{"compound": "Rh monovacancy diffusion within the plane of the Σ3(112)[11̄0] STGB in RhAl (CsCl prototype)", "method": "GGA-PBEsol", "remark": "not checked against measurements", "segregation energy relative to the same defect in bulk RhAl (negative = favourable) [eV]": -0.13}